Relaxed structures from a DFT study of these cases:
- a large monolayer island on the (110) surface of WSi2; C11b structure, unreconstructed, the step along [1-11], the step along [3-31] and the step along [001]
- the step along [1-10] on the (110) surface of WSi2; C11b structure, unreconstructed, one layer high
- the step along [1-11] on the (110) surface of WSi2; C11b structure, unreconstructed, one layer high
- the step along [3-31] on the (110) surface of WSi2; C11b structure, unreconstructed, one layer high
- the step along [001] on the (110) surface of WSi2; C11b structure, unreconstructed, one layer high

They can include metastable forms, forms that only their symmetry keeps from distorting, and reference structures, such as a clean host or a free molecule. Many lattices were held, and may come from another functional.

A slab (54 Si and 28 W atoms), relaxed in PBEsol:
82
Lattice="4.5187 0 0 -1.0834 13.9088 0 0 0 29.2" pbc="T T F"
W 3.379 3.412 6.188
Si 1.131 4.633 6.228
Si 3.413 5.959 6.434
W 1.138 7.223 6.752
Si 3.375 8.58 6.799
Si 1.201 9.817 7.006
W 3.429 11.13 7.367
Si 1.141 12.492 7.424
Si -1.038 13.718 7.571
W 2.282 1.142 7.932
Si 0.058 2.392 8.069
Si 2.266 3.7 8.335
W 0.018 4.994 8.609
Si 2.278 6.276 8.754
Si 0.024 7.558 8.954
W 2.284 8.842 9.206
Si 0.027 10.142 9.361
Si 2.301 11.427 9.563
W 0.046 12.71 9.827
Si 3.395 0.102 9.963
Si 1.152 1.372 10.198
W 3.406 2.672 10.456
Si 1.141 3.956 10.671
Si 3.404 5.25 10.891
W 1.15 6.543 11.115
Si 3.412 7.836 11.302
Si 1.16 9.125 11.51
W 3.422 10.413 11.729
Si 1.166 11.709 11.926
Si 3.435 12.994 12.135
W 2.263 0.372 12.364
Si 0.005 1.657 12.568
Si 2.277 2.939 12.791
W 0.016 4.234 13.011
Si 2.275 5.528 13.223
Si 0.026 6.815 13.43
W 2.285 8.108 13.644
Si 0.026 9.404 13.849
Si 2.298 10.689 14.06
W 0.037 11.977 14.277
Si 2.297 13.268 14.493
Si 1.139 0.641 14.707
W 3.398 1.932 14.923
Si 1.138 3.22 15.14
Si 3.41 4.504 15.351
W 1.15 5.8 15.556
Si 3.41 7.094 15.77
Si 1.16 8.381 15.977
W 3.419 9.675 16.189
Si 1.158 10.969 16.409
Si 3.43 12.252 16.632
W 1.172 13.537 16.836
Si 0.001 0.915 17.065
Si 2.269 2.2 17.274
W 0.013 3.496 17.471
Si 2.275 4.784 17.69
Si 0.023 6.073 17.898
W 2.285 7.365 18.085
Si 0.031 8.659 18.309
Si 2.294 9.953 18.529
W 0.029 11.236 18.744
Si 2.283 12.537 19.002
Si 0.04 13.807 19.237
W 3.389 1.199 19.373
Si 1.134 2.482 19.637
Si 3.408 3.766 19.839
W 1.151 5.067 19.994
Si 3.411 6.35 20.246
Si 1.157 7.633 20.446
W 3.417 8.915 20.591
Si 1.169 10.209 20.865
Si 3.378 11.517 21.131
W 1.153 12.767 21.268
Si 4.473 0.191 21.629
Si 2.294 1.417 21.776
W 0.006 2.779 21.833
Si 2.234 4.092 22.194
Si 0.06 5.329 22.401
W 2.297 6.686 22.448
Si 0.023 7.95 22.766
Si 2.304 9.276 22.972
W 0.056 10.497 23.012

A slab (40 Si and 21 W atoms), relaxed in PBEsol:
61
Lattice="4.5187 0 0 -1.0834 13.9088 0 0 0 24.8" pbc="T T F"
W 1.12 3.04 6.225
Si 3.391 4.264 6.263
Si 1.157 5.588 6.47
W 3.4 6.854 6.779
Si 1.117 8.214 6.828
Si 3.464 9.449 7.035
W 1.172 10.766 7.392
Si 3.401 12.131 7.455
Si 1.222 13.354 7.61
W 0.025 0.778 7.97
Si 2.319 2.028 8.112
Si 0.009 3.334 8.374
W 2.28 4.626 8.647
Si 0.02 5.909 8.787
Si 2.288 7.191 8.982
W 0.028 8.475 9.235
Si 2.287 9.777 9.388
Si 0.044 11.061 9.594
W 2.306 12.344 9.858
Si 0.051 13.644 10.007
Si 3.411 1.005 10.243
W 1.149 2.303 10.498
Si 3.402 3.586 10.717
Si 1.146 4.879 10.931
W 3.411 6.174 11.147
Si 1.156 7.466 11.332
Si 3.419 8.757 11.536
W 1.163 10.047 11.755
Si 3.425 11.342 11.959
Si 1.171 12.627 12.177
W 0 0 12.4
Si 2.264 1.282 12.623
Si 0.011 2.567 12.841
W 2.272 3.861 13.045
Si 0.016 5.152 13.264
Si 2.279 6.442 13.468
W 0.024 7.735 13.653
Si 2.289 9.03 13.869
Si 0.033 10.322 14.083
W 2.286 11.606 14.302
Si 0.024 12.904 14.557
Si 3.384 0.265 14.793
W 1.129 1.564 14.942
Si 3.391 2.847 15.206
Si 1.148 4.132 15.412
W 3.408 5.434 15.565
Si 1.148 6.718 15.818
Si 3.416 8 16.013
W 1.155 9.283 16.153
Si 3.426 10.575 16.426
Si 1.116 11.881 16.688
W 3.41 13.131 16.83
Si 2.213 0.554 17.19
Si 0.034 1.778 17.345
W 2.263 3.143 17.408
Si -0.028 4.46 17.765
Si 2.318 5.695 17.972
W 0.035 7.055 18.021
Si 2.279 8.321 18.33
Si 0.044 9.645 18.537
W 2.315 10.869 18.575

A slab (56 Si and 27 W atoms), relaxed in PBEsol:
83
Lattice="4.5187 0 0 -1.0834 13.9088 0 0 0 29.5" pbc="T T F"
Si 2.14 2.84 5.878
Si 0.054 4.117 6.251
W 2.307 5.373 6.596
Si 0.024 6.688 6.682
Si 2.327 7.932 6.872
W 0.036 9.204 7.228
Si 2.266 10.536 7.286
Si 0.069 11.776 7.491
Si 1.093 0.458 7.895
W 2.299 13.065 7.851
Si 3.402 1.698 7.95
W 1.143 3.044 8.362
Si 3.413 4.325 8.558
Si 1.166 5.638 8.789
W 3.427 6.925 9.059
Si 1.161 8.214 9.22
Si 3.43 9.495 9.429
W 1.168 10.771 9.688
Si 3.425 12.07 9.846
Si 1.178 13.356 10.048
W 0.007 0.731 10.3
Si 2.271 2.016 10.429
Si 0.018 3.293 10.673
W 2.274 4.6 10.917
Si 0.015 5.886 11.132
Si 2.285 7.182 11.352
W 0.03 8.473 11.581
Si 2.291 9.768 11.78
Si 0.037 11.055 11.992
W 2.297 12.34 12.21
Si 0.039 13.639 12.397
Si 3.397 1.011 12.607
W 1.142 2.303 12.83
Si 3.399 3.589 13.03
Si 1.153 4.872 13.249
W 3.41 6.168 13.473
Si 1.149 7.463 13.69
Si 3.421 8.749 13.904
W 1.16 10.039 14.12
Si 3.419 11.335 14.337
Si 1.174 12.619 14.541
W 0 0 14.75
Si 2.261 1.29 14.959
Si 0.016 2.574 15.163
W 2.275 3.87 15.38
Si 0.015 5.16 15.596
Si 2.286 6.446 15.81
W 0.025 7.741 16.027
Si 2.283 9.036 16.251
Si 0.037 10.32 16.47
W 2.293 11.606 16.67
Si 0.038 12.898 16.893
Si 3.396 0.27 17.103
W 1.138 1.569 17.29
Si 3.399 2.854 17.508
Si 1.144 4.141 17.72
W 3.405 5.436 17.919
Si 1.15 6.727 18.148
Si 3.42 8.023 18.368
W 1.162 9.309 18.583
Si 3.417 10.615 18.827
Si 1.164 11.893 19.071
W 3.428 13.178 19.2
Si 2.257 0.552 19.452
Si 0.01 1.839 19.654
W 2.267 3.138 19.812
Si 0.006 4.413 20.071
Si 2.274 5.695 20.28
W 0.008 6.984 20.441
Si 2.269 8.271 20.711
Si 0.023 9.584 20.942
W 2.292 10.865 21.138
Si 0.033 12.211 21.55
W 1.136 0.844 21.649
Si 2.342 13.451 21.605
Si 3.366 2.133 22.009
Si 1.169 3.373 22.214
W 3.399 4.705 22.272
Si 1.108 5.977 22.628
Si 3.411 7.221 22.818
W 1.128 8.536 22.904
Si 3.381 9.792 23.249
Si 1.295 11.069 23.622

A slab (40 Si and 19 W atoms), relaxed in PBEsol:
59
Lattice="4.5187 0 0 -1.0834 13.9088 0 0 0 24.3" pbc="T T F"
Si 3.281 4.427 5.823
Si 1.189 5.701 6.197
W 3.442 6.954 6.547
Si 1.159 8.264 6.642
Si 3.468 9.511 6.835
W 1.176 10.776 7.193
Si 3.404 12.104 7.247
Si 1.21 13.346 7.449
W 0.007 0.725 7.797
Si 2.236 2.029 7.839
Si 0.022 3.271 7.879
W 2.28 4.62 8.302
Si 0.03 5.902 8.508
Si 2.301 7.211 8.744
W 0.043 8.495 9.02
Si 2.297 9.783 9.192
Si 0.05 11.065 9.399
W 2.308 12.339 9.649
Si 0.046 13.636 9.802
Si 3.401 1.013 9.995
W 1.146 2.302 10.239
Si 3.409 3.587 10.368
Si 1.153 4.865 10.615
W 3.409 6.172 10.867
Si 1.15 7.458 11.096
Si 3.418 8.751 11.328
W 1.162 10.039 11.547
Si 3.429 11.328 11.752
Si 1.172 12.616 11.963
W 0 0 12.15
Si 2.263 1.292 12.337
Si 0.007 2.581 12.548
W 2.273 3.87 12.753
Si 0.018 5.158 12.972
Si 2.285 6.451 13.204
W 0.027 7.737 13.433
Si 2.282 9.043 13.685
Si 0.027 10.322 13.932
W 2.289 11.607 14.061
Si 0.034 12.895 14.305
Si 3.39 0.272 14.498
W 1.127 1.57 14.651
Si 3.385 2.844 14.901
Si 1.138 4.126 15.108
W 3.392 5.413 15.28
Si 1.134 6.698 15.556
Si 3.406 8.007 15.792
W 1.155 9.289 15.998
Si 3.413 10.638 16.421
Si 1.2 11.88 16.461
W 3.428 13.184 16.503
Si 2.225 0.563 16.851
Si 0.031 1.805 17.053
W 2.259 3.133 17.107
Si -0.033 4.398 17.465
Si 2.276 5.644 17.658
W -0.007 6.955 17.753
Si 2.246 8.207 18.103
Si 0.154 9.482 18.477

A slab (56 Si and 28 W atoms), relaxed in PBEsol:
84
Lattice="4.5187 0 0 -1.0834 13.9088 0 0 0 29.7" pbc="T T F"
Si 1.19 2.323 6.027
W 3.456 3.406 6.37
Si 1.147 4.761 6.464
Si 3.446 5.953 6.649
W 1.155 7.256 7.004
Si 3.382 8.596 7.069
Si 1.201 9.835 7.253
W 3.425 11.127 7.635
Si 1.136 12.443 7.672
Si -1.044 13.689 7.873
W 2.268 1.122 8.157
Si 0.016 2.368 8.305
Si 2.27 3.695 8.576
W 0.013 4.982 8.837
Si 2.278 6.274 8.995
Si 0.029 7.553 9.204
W 2.285 8.839 9.463
Si 0.025 10.132 9.624
Si 2.294 11.416 9.829
W 0.039 12.702 10.082
Si 3.382 0.081 10.237
Si 1.141 1.36 10.442
W 3.395 2.657 10.696
Si 1.137 3.948 10.912
Si 3.404 5.242 11.13
W 1.15 6.535 11.36
Si 3.41 7.826 11.555
Si 1.157 9.114 11.766
W 3.419 10.405 11.988
Si 1.161 11.697 12.186
Si 3.432 12.984 12.393
W 2.259 0.366 12.614
Si 0.002 1.654 12.813
Si 2.275 2.935 13.032
W 0.014 4.23 13.253
Si 2.274 5.526 13.467
Si 0.026 6.811 13.679
W 2.285 8.105 13.898
Si 0.024 9.399 14.107
Si 2.296 10.685 14.318
W 0.036 11.975 14.532
Si 2.297 13.267 14.746
Si 1.138 0.642 14.954
W 3.399 1.934 15.168
Si 1.139 3.224 15.382
Si 3.411 4.509 15.593
W 1.151 5.804 15.802
Si 3.41 7.098 16.021
Si 1.161 8.383 16.233
W 3.421 9.679 16.447
Si 1.16 10.974 16.668
Si 3.434 12.255 16.887
W 1.176 13.543 17.086
Si 0.003 0.924 17.307
Si 2.274 2.212 17.514
W 0.017 3.504 17.712
Si 2.278 4.795 17.934
Si 0.026 6.083 18.145
W 2.285 7.374 18.34
Si 0.032 8.667 18.57
Si 2.298 9.96 18.788
W 0.04 11.251 19.004
Si 2.294 12.549 19.258
Si 0.053 13.828 19.463
W 3.396 1.206 19.618
Si 1.142 2.493 19.871
Si 3.41 3.777 20.076
W 1.15 5.07 20.237
Si 3.406 6.356 20.496
Si 1.157 7.635 20.705
W 3.422 8.927 20.863
Si 1.165 10.214 21.124
Si 3.419 11.541 21.395
W 1.167 12.787 21.543
Si 4.48 0.22 21.827
Si 2.299 1.466 22.028
W 0.01 2.782 22.065
Si 2.234 4.074 22.447
Si 0.053 5.312 22.631
W 2.28 6.652 22.696
Si -0.011 7.956 23.051
Si 2.288 9.147 23.236
W -0.021 10.503 23.33
Si 2.245 11.586 23.673

A slab (40 Si and 20 W atoms), relaxed in PBEsol:
60
Lattice="4.5187 0 0 -1.0834 13.9088 0 0 0 24.6" pbc="T T F"
Si 2.327 3.896 6.032
W 0.074 4.987 6.362
Si 2.282 6.341 6.459
Si 0.067 7.53 6.653
W 2.295 8.835 7.007
Si 0.005 10.172 7.08
Si 2.345 11.41 7.264
W 0.051 12.699 7.643
Si 3.364 0.103 7.68
Si 1.182 1.352 7.873
W 3.407 2.694 8.149
Si 1.152 3.944 8.299
Si 3.409 5.27 8.571
W 1.152 6.556 8.836
Si 3.414 7.849 9
Si 1.168 9.126 9.214
W 3.423 10.411 9.475
Si 1.163 11.701 9.641
Si 3.436 12.986 9.842
W 2.265 0.365 10.085
Si 0.005 1.654 10.238
Si 2.281 2.933 10.438
W 0.016 4.23 10.689
Si 2.277 5.524 10.91
Si 0.022 6.816 11.132
W 2.288 8.111 11.367
Si 0.029 9.401 11.572
Si 2.293 10.687 11.792
W 0.039 11.975 12
Si 2.303 13.264 12.202
Si 1.132 0.645 12.398
W 3.396 1.934 12.6
Si 1.143 3.222 12.808
Si 3.407 4.508 13.028
W 1.148 5.798 13.233
Si 3.413 7.093 13.468
Si 1.158 8.385 13.69
W 3.42 9.679 13.911
Si 1.155 10.975 14.162
Si 3.43 12.254 14.362
W 1.17 13.544 14.515
Si 0 0.923 14.758
Si 2.272 2.208 14.959
W 0.012 3.498 15.125
Si 2.267 4.782 15.386
Si 0.021 6.06 15.6
W 2.283 7.353 15.764
Si 0.027 8.639 16.029
Si 2.283 9.965 16.301
W 0.028 11.215 16.451
Si 2.253 12.557 16.727
Si 0.071 13.806 16.92
W 3.385 1.21 16.957
Si 1.09 2.499 17.336
Si 3.431 3.737 17.52
W 1.14 5.073 17.593
Si 3.368 6.379 17.947
Si 1.154 7.568 18.141
W 3.361 8.922 18.238
Si 1.108 10.013 18.568

A slab (72 Si and 36 W atoms), relaxed in PBEsol:
108
Lattice="7.8418 0 0 1.9947 10.4164 0 0 0 29.2" pbc="T T F"
Si 8.366 3.211 5.96
Si 3.36 3.133 6.103
W 5.864 3.092 6.139
Si 4.584 5.306 6.533
Si 7.217 5.27 6.486
W 2.002 5.234 6.622
Si 3.308 7.454 6.962
Si 8.523 7.525 6.958
W 5.912 7.439 7.127
Si 7.229 9.644 7.415
Si 4.593 9.694 7.437
W 1.997 9.657 7.606
Si 1.322 1.434 7.826
Si 6.543 1.428 7.806
W 3.912 1.491 7.985
Si 2.619 3.673 8.466
Si 5.264 3.685 8.465
W 7.875 3.688 8.49
Si 1.332 5.883 8.947
W 3.943 5.878 9.006
Si 6.563 5.883 8.952
Si 2.644 8.091 9.434
Si 5.252 8.086 9.43
W 7.87 8.084 9.46
Si 6.566 10.298 9.898
Si 9.185 10.297 9.908
W 3.961 10.285 9.952
Si 0.658 2.076 10.372
Si 3.273 2.07 10.393
W 5.887 2.079 10.42
W 1.976 4.288 10.94
Si 4.588 4.283 10.924
Si 7.208 4.28 10.913
Si 3.289 6.494 11.416
W 5.904 6.497 11.422
Si 8.515 6.498 11.409
W 1.983 8.703 11.906
Si 4.601 8.71 11.89
Si 7.217 8.703 11.892
Si 1.31 0.489 12.379
W 3.925 0.492 12.394
Si 6.534 0.495 12.383
Si 2.622 2.696 12.874
Si 5.24 2.685 12.867
W 7.851 2.693 12.874
Si 1.325 4.897 13.371
W 3.939 4.901 13.375
Si 6.55 4.905 13.37
Si 2.633 7.114 13.87
Si 5.251 7.107 13.863
W 7.864 7.109 13.867
W 3.949 9.313 14.352
Si 6.562 9.32 14.357
Si 9.181 9.312 14.352
Si 0.656 1.104 14.848
Si 3.274 1.096 14.843
W 5.888 1.103 14.848
W 1.972 3.307 15.333
Si 4.585 3.309 15.337
Si 7.203 3.303 15.33
Si 3.287 5.512 15.83
W 5.898 5.515 15.825
Si 8.511 5.52 15.829
W 1.985 7.724 16.326
Si 4.596 7.731 16.333
Si 7.214 7.721 16.326
Si 3.303 9.921 16.817
W 5.912 9.925 16.806
Si 8.527 9.928 16.821
Si 2.62 1.713 17.308
Si 5.236 1.706 17.31
W 7.854 1.714 17.294
Si 1.322 3.919 17.791
W 3.932 3.92 17.778
Si 6.548 3.922 17.784
Si 2.628 6.137 18.287
Si 5.249 6.133 18.276
W 7.86 6.128 18.26
W 3.949 8.338 18.78
Si 6.563 8.346 18.807
Si 9.178 8.34 18.828
W 5.875 0.131 19.248
Si 0.651 0.119 19.292
Si 3.27 0.118 19.302
W 1.966 2.332 19.74
Si 4.584 2.33 19.77
Si 7.193 2.325 19.766
Si 3.274 4.534 20.248
W 5.893 4.539 20.194
Si 8.505 4.534 20.253
W 1.961 6.728 20.71
Si 4.573 6.732 20.735
Si 7.218 6.743 20.734
W 5.925 8.925 21.215
Si 3.294 8.988 21.394
Si 8.515 8.983 21.374
W 7.84 0.759 21.594
Si 5.244 0.722 21.763
Si 2.608 0.773 21.785
W 3.925 2.977 22.073
Si 1.313 2.892 22.242
Si 6.529 2.962 22.238
W 7.834 5.183 22.578
Si 2.619 5.146 22.714
Si 5.253 5.111 22.667
W 3.973 7.324 23.061
Si 6.476 7.283 23.097
Si 1.47 7.206 23.24

A slab (52 Si and 26 W atoms), relaxed in PBEsol:
78
Lattice="7.8418 0 0 1.9947 10.4164 0 0 0 24.3" pbc="T T F"
Si 2.486 3.82 5.967
Si 5.318 3.74 6.111
W 7.825 3.701 6.143
Si 1.338 5.878 6.493
Si 6.548 5.915 6.539
W 3.965 5.846 6.622
Si 2.648 8.135 6.968
Si 5.273 8.064 6.966
W 7.879 8.048 7.129
Si 6.559 10.303 7.442
Si 9.195 10.252 7.424
W 3.963 10.266 7.613
Si 0.667 2.038 7.813
Si 3.286 2.045 7.832
W 5.878 2.101 7.988
W 1.997 4.299 8.495
Si 4.583 4.287 8.47
Si 7.228 4.297 8.47
Si 3.295 6.492 8.954
W 5.908 6.488 9.012
Si 8.525 6.495 8.963
Si 4.609 8.7 9.447
Si 7.219 8.697 9.437
W 1.994 8.693 9.467
Si 1.315 0.489 9.919
Si 6.539 0.491 9.909
W 3.933 0.48 9.958
Si 2.622 2.686 10.378
Si 5.238 2.683 10.398
W 7.853 2.686 10.421
Si 1.328 4.893 10.921
W 3.938 4.901 10.944
Si 6.552 4.896 10.928
Si 2.636 7.113 11.428
Si 5.249 7.109 11.429
W 7.867 7.112 11.434
W 3.946 9.313 11.909
Si 6.564 9.317 11.905
Si 9.178 9.315 11.905
Si 0.659 1.101 12.395
Si 3.272 1.099 12.395
W 5.891 1.103 12.391
W 1.97 3.305 12.866
Si 4.588 3.307 12.871
Si 7.201 3.304 12.872
Si 3.285 5.52 13.372
W 5.898 5.516 13.356
Si 8.508 5.523 13.379
W 1.983 7.73 13.879
Si 4.599 7.733 13.902
Si 7.214 7.73 13.922
W 5.903 9.937 14.342
Si 3.298 9.926 14.391
Si 8.522 9.928 14.381
W 7.843 1.724 14.833
Si 2.617 1.719 14.863
Si 5.228 1.716 14.853
Si 1.311 3.922 15.337
W 3.929 3.928 15.288
Si 6.541 3.924 15.346
Si 2.608 6.12 15.83
Si 5.253 6.13 15.83
W 7.839 6.117 15.805
W 3.958 8.315 16.312
Si 6.55 8.372 16.468
Si 9.17 8.378 16.487
W 5.873 0.151 16.687
Si 3.278 0.113 16.858
Si 0.641 0.164 16.876
W 1.958 2.368 17.171
Si 7.189 2.281 17.332
Si 4.563 2.353 17.334
W 5.871 4.571 17.678
Si 3.289 4.502 17.761
Si 8.498 4.538 17.807
W 2.012 6.715 18.157
Si 4.518 6.676 18.189
Si 7.35 6.596 18.333

A slab (80 Si and 40 W atoms), relaxed in PBEsol:
120
Lattice="7.8189 0 0 0 11.554 0 0 0 29.3" pbc="T T F"
Si 0.582 3.003 5.966
Si 3.327 3.003 5.966
W 5.864 2.925 6.156
Si 4.59 5.116 6.478
Si 7.138 5.116 6.478
W 1.955 5.095 6.568
Si 0.696 7.338 6.875
Si 3.214 7.338 6.875
W 5.864 7.3 7.002
Si 4.609 9.565 7.299
Si 7.119 9.565 7.299
W 1.955 9.524 7.443
Si 0.689 0.207 7.656
Si 3.22 0.207 7.656
W 5.864 0.251 7.803
Si 4.537 2.435 8.173
Si 7.191 2.435 8.173
W 1.955 2.453 8.214
Si 0.653 4.669 8.654
Si 3.257 4.669 8.654
W 5.864 4.668 8.722
Si 4.567 6.889 9.095
Si 7.161 6.889 9.095
W 1.955 6.884 9.152
Si 0.653 9.111 9.525
Si 3.256 9.111 9.525
W 5.864 9.096 9.58
Si 4.568 11.329 9.924
Si 7.16 11.329 9.924
W 1.955 11.324 9.992
Si 0.658 1.982 10.405
Si 3.251 1.982 10.405
W 5.864 1.998 10.427
W 1.955 4.207 10.888
Si 4.563 4.208 10.882
Si 7.166 4.208 10.882
Si 0.652 6.436 11.322
Si 3.257 6.436 11.322
W 5.864 6.437 11.345
W 1.955 8.665 11.772
Si 4.564 8.665 11.76
Si 7.164 8.665 11.76
Si 0.656 10.889 12.19
Si 3.253 10.889 12.19
W 5.864 10.889 12.205
Si 4.567 1.55 12.64
Si 7.161 1.55 12.64
W 1.955 1.553 12.654
Si 0.658 3.77 13.094
Si 3.252 3.77 13.094
W 5.864 3.77 13.101
W 1.955 5.996 13.542
Si 4.567 5.999 13.541
Si 7.162 5.999 13.541
Si 0.658 8.223 13.98
Si 3.251 8.223 13.98
W 5.864 8.221 13.986
W 1.955 10.443 14.426
Si 4.567 10.445 14.424
Si 7.161 10.445 14.424
Si 0.658 1.109 14.876
Si 3.252 1.109 14.876
W 5.864 1.111 14.874
W 1.955 3.333 15.314
Si 4.567 3.331 15.32
Si 7.161 3.331 15.32
Si 0.657 5.555 15.759
Si 3.252 5.555 15.759
W 5.864 5.558 15.758
W 1.955 7.784 16.199
Si 4.567 7.784 16.206
Si 7.161 7.784 16.206
W 5.864 10.001 16.646
Si 0.658 10.004 16.66
Si 3.252 10.004 16.66
W 1.955 0.665 17.095
Si 4.566 0.665 17.11
Si 7.163 0.665 17.11
Si 0.654 2.889 17.54
Si 3.255 2.889 17.54
W 5.864 2.889 17.528
W 1.955 5.117 17.955
Si 4.562 5.118 17.978
Si 7.167 5.118 17.978
Si 0.653 7.346 18.418
Si 3.256 7.346 18.418
W 5.864 7.347 18.412
W 1.955 9.556 18.873
Si 4.568 9.572 18.895
Si 7.161 9.572 18.895
W 5.864 0.23 19.308
Si 0.659 0.225 19.376
Si 3.251 0.225 19.376
W 1.955 2.458 19.72
Si 4.563 2.443 19.775
Si 7.166 2.443 19.775
W 5.864 4.67 20.148
Si 0.658 4.665 20.205
Si 3.252 4.665 20.205
W 1.955 6.886 20.578
Si 4.562 6.885 20.646
Si 7.166 6.885 20.646
Si 0.628 9.119 21.127
Si 3.282 9.119 21.127
W 5.864 9.101 21.086
W 1.955 11.303 21.497
Si 4.598 11.347 21.644
Si 7.13 11.347 21.644
W 5.864 2.03 21.857
Si 0.7 1.989 22.001
Si 3.21 1.989 22.001
W 1.955 4.254 22.298
Si 4.605 4.216 22.425
Si 7.123 4.216 22.425
W 5.864 6.459 22.732
Si 0.68 6.438 22.822
Si 3.229 6.438 22.822
W 1.955 8.629 23.144
Si 4.492 8.551 23.334
Si 7.236 8.551 23.334

A slab (58 Si and 29 W atoms), relaxed in PBEsol:
87
Lattice="7.8189 0 0 0 11.554 0 0 0 24.4" pbc="T T F"
Si 2.541 3.675 5.955
Si 5.278 3.675 5.955
W 0 3.602 6.141
Si 1.274 5.792 6.464
Si 6.545 5.792 6.464
W 3.909 5.772 6.555
Si 2.651 8.01 6.877
Si 5.168 8.01 6.877
W 0 7.977 6.994
Si 1.256 10.24 7.3
Si 6.563 10.24 7.3
W 3.909 10.196 7.445
Si 2.642 0.877 7.656
Si 5.177 0.877 7.656
W 0 0.922 7.801
Si 1.326 3.108 8.158
W 3.909 3.123 8.2
Si 6.493 3.108 8.158
Si 2.608 5.34 8.641
Si 5.211 5.34 8.641
W 0 5.342 8.709
Si 1.296 7.562 9.091
W 3.909 7.554 9.147
Si 6.523 7.562 9.091
Si 2.608 9.78 9.532
Si 5.211 9.78 9.532
W 0 9.767 9.579
Si 1.296 0.444 9.929
Si 6.523 0.444 9.929
W 3.909 0.439 9.99
W 0 2.669 10.412
Si 2.612 2.652 10.394
Si 5.207 2.652 10.394
Si 1.303 4.882 10.868
W 3.909 4.88 10.874
Si 6.516 4.882 10.868
W 0 7.114 11.335
Si 2.606 7.109 11.321
Si 5.213 7.109 11.321
Si 1.302 9.336 11.772
W 3.909 9.335 11.77
Si 6.517 9.336 11.772
W 0 0 12.2
Si 2.604 0 12.2
Si 5.215 0 12.2
Si 1.302 2.218 12.628
W 3.909 2.219 12.63
Si 6.517 2.218 12.628
W 0 4.44 13.065
Si 2.606 4.445 13.079
Si 5.213 4.445 13.079
Si 1.303 6.672 13.532
W 3.909 6.674 13.526
Si 6.516 6.672 13.532
W 0 8.885 13.988
Si 2.612 8.902 14.006
Si 5.207 8.902 14.006
W 3.909 11.115 14.41
Si 1.296 11.11 14.471
Si 6.523 11.11 14.471
W 0 1.787 14.821
Si 2.608 1.774 14.868
Si 5.211 1.774 14.868
Si 1.296 3.992 15.309
W 3.909 4 15.253
Si 6.523 3.992 15.309
W 0 6.212 15.691
Si 2.608 6.214 15.759
Si 5.211 6.214 15.759
Si 1.326 8.446 16.242
W 3.909 8.431 16.2
Si 6.493 8.446 16.242
W 0 10.632 16.599
Si 2.642 10.677 16.744
Si 5.177 10.677 16.744
W 3.909 1.358 16.955
Si 1.256 1.314 17.1
Si 6.563 1.314 17.1
W 0 3.577 17.406
Si 2.651 3.544 17.523
Si 5.168 3.544 17.523
W 3.909 5.782 17.845
Si 1.274 5.762 17.936
Si 6.545 5.762 17.936
W 0 7.952 18.259
Si 2.541 7.879 18.445
Si 5.278 7.879 18.445
